{"compound": "thermal ALD of NiSi on Ni/Si-terminated NiSi(010) (axes b < a < c) from Ni(Me-amd)2, then Si2Cl6, then H2", "system": "doses: 10 Pa for 2 s then 100 Pa for 10 s then 100 Pa for 10 s, with 5 s purges, Me-amd: N,N'-dimethylacetamidinate", "method": "a mean-field microkinetic model on RPBE//rev-vdW-DF2 (worse than guessing on published processes)", "remark": "this model missed its lab check; may include a sideways shift of the top layer, which this method favours; growth from the precursor alone may be false; the precursor already loosens a ligand as it lands; the model has no sink for the precursor's carbon, so any that stays limits growth; saturation is unsure, as dense layers rebuild the surface; no growth of NiSi; that may be false, as this functional puts deposition too far uphill; not yet steady", "net Ni growth per cycle (100 °C) [atoms/nm²]": 0.048, "net Si growth per cycle (100 °C) [atoms/nm²]": 0.00}
{"compound": "two-step (AB) thermal ALD of Ni on single-crystal Ni(111), A = Ni(CH2CHCH2)2, B = H2O", "system": "doses: 10 Pa for 2 s then 100 Pa for 10 s, with 5 s purges", "method": "a mean-field microkinetic model on RPBE//rev-vdW-DF2 (worse than guessing on published processes)", "remark": "this model missed its lab check; the model has no sink for the precursor's carbon, so any that stays limits growth; no growth of Ni; that may be false, as this functional puts deposition too far uphill", "net Ni growth per cycle (100 °C) [atoms/nm²]": 0.00, "net Ni growth per cycle (300 °C) [atoms/nm²]": 0.019, "net Ni growth per cycle (400 °C) [atoms/nm²]": 0.046}